r²SCAN run on SiC in P63mc, triple Shockley stacking fault (5,3) on (0001), 4H polytype, Zhdanov numbers counted towards the Si face, repeated every 60 Å (remark: not checked against measurements) finished: calculated bandgap narrowing = 0.562 eV, ΔE_VBM (E_VBM minus that of the perfect crystal) = 0.039 eV, conduction band offset relative to the perfect crystal (positive upward) = -0.523 eV
r²SCAN run on carbon in Fd3̄m, No. 227, CTB on (111), εxx = εyy = +2% with x and y in the plane, one per 35 Å in a periodic cell (remark: not checked against measurements; a shift away from the gap comes only from the repetition) finished: calculated bandgap narrowing = -0.021 eV, ΔE_VBM (E_VBM minus that of the perfect crystal) = 0.018 eV, conduction band offset relative to the perfect crystal (positive upward) = 0.039 eV
TASK on r2SCAN geometries run on BN in P63mc, I3 (T2) stacking fault on (0001), repeated every 50 Å (remark: not checked against measurements; a shift away from the gap comes only from the repetition) finished: calculated bandgap narrowing = -0.046 eV, ΔE_VBM (E_VBM minus that of the perfect crystal) = 0.003 eV, conduction band offset relative to the perfect crystal (positive upward) = 0.049 eV
r²SCAN run on GaAs in F-43m, antiphase boundary on (110), after sliding sideways from the ideal structure, repeated every 30 Å (remark: not checked against measurements) finished: calculated bandgap narrowing = 0.331 eV, ΔE_VBM (E_VBM minus that of the perfect crystal) = 0.293 eV, conduction band offset relative to the perfect crystal (positive upward) = -0.038 eV
HSE06 on r2SCAN geometries run on silicon in P6₃/mmc, No. 194, twin-like I3 (T2) stacking fault on (0001) planes, periodic images 51 Å apart (remark: a shift away from the gap comes only from the repetition) finished: calculated bandgap narrowing = -0.022 eV, ΔE_VBM (E_VBM minus that of the perfect crystal) = -0.021 eV, conduction band offset relative to the perfect crystal (positive upward) = 0.001 eV
r²SCAN run on magnesia in Fm3̄m, No. 225, coherent twin on (111) whose composition plane is an anion layer, periodic images 29 Å apart (remark: not checked against measurements) finished: calculated bandgap narrowing = 0.364 eV, ΔE_VBM (E_VBM minus that of the perfect crystal) = 0.362 eV, conduction band offset relative to the perfect crystal (positive upward) = -0.002 eV
HSE06 on r2SCAN geometries run on CdTe in F-43m, intrinsic stacking fault on (111), under 3% tensile strain along the plane's normal, counting the work against that constant stress, repeated every 43 Å (remark: not checked against measurements; a shift away from the gap comes only from the repetition) finished: calculated bandgap narrowing = -0.003 eV, ΔE_VBM (E_VBM minus that of the perfect crystal) = 0.003 eV, conduction band offset relative to the perfect crystal (positive upward) = 0.006 eV
TASK on r2SCAN geometries run on indium(III) nitride in P6₃mc, No. 186, IDB*-type inversion domain boundary on the (101̄0) plane, 2% biaxial compressive strain in the plane, periodic repeat of 32 Å (remark: not checked against measurements; a shift away from the gap comes only from the repetition) finished: calculated bandgap narrowing = -0.006 eV, ΔE_VBM (E_VBM minus that of the perfect crystal) = 0.007 eV, conduction band offset relative to the perfect crystal (positive upward) = 0.013 eV
r²SCAN run on BeO in P63mc, inversion domain boundary of the type IDB* on (10-10), under 3% tensile strain along the plane's normal, counting the work against that constant stress, repeated every 31 Å (remark: not checked against measurements) finished: calculated bandgap narrowing = 0.041 eV, ΔE_VBM (E_VBM minus that of the perfect crystal) = 0.027 eV, conduction band offset relative to the perfect crystal (positive upward) = -0.013 eV
HSE06 on r2SCAN geometries run on indium(III) phosphide in F4̄3m, No. 216, CTB on (111), rotational twin, εxx = εyy = +2% (x, y in the twin plane), one twin every 34 Å (remark: not checked against measurements; a shift away from the gap comes only from the repetition) finished: calculated bandgap narrowing = -0.017 eV, ΔE_VBM (E_VBM minus that of the perfect crystal) = -0.005 eV, conduction band offset relative to the perfect crystal (positive upward) = 0.011 eV
HSE06 on r2SCAN geometries run on aluminum nitride in F4̄3m, No. 216, shifted (110) antiphase boundary, laterally translated relative to the ideal structure, repeat distance of 30 Å (remark: not checked against measurements; a shift away from the gap comes only from the repetition) finished: calculated bandgap narrowing = 0.109 eV, ΔE_VBM (E_VBM minus that of the perfect crystal) = 0.184 eV, conduction band offset relative to the perfect crystal (positive upward) = 0.075 eV
HSE06 on r2SCAN geometries run on aluminum arsenide in F4̄3m, No. 216, embedded four-layer slab with hexagonal stacking on (111), both interfaces combined, period 53 Å (remark: not checked against measurements; a shift away from the gap comes only from the repetition) finished: calculated bandgap narrowing = 0.019 eV, ΔE_VBM (E_VBM minus that of the perfect crystal) = 0.058 eV, conduction band offset relative to the perfect crystal (positive upward) = 0.039 eV
r²SCAN run on BAs in F-43m, intrinsic stacking fault on (111), under 2% tensile biaxial strain in the plane, repeated every 47 Å (remark: not checked against measurements; a shift away from the gap comes only from the repetition) finished: calculated bandgap narrowing = -0.023 eV, ΔE_VBM (E_VBM minus that of the perfect crystal) = -0.015 eV, conduction band offset relative to the perfect crystal (positive upward) = 0.008 eV
r²SCAN run on GaN in P63mc, I1 stacking fault on (0001), repeated every 49 Å (remark: not checked against measurements) finished: calculated bandgap narrowing = 0.026 eV, ΔE_VBM (E_VBM minus that of the perfect crystal) = 0.012 eV, conduction band offset relative to the perfect crystal (positive upward) = -0.014 eV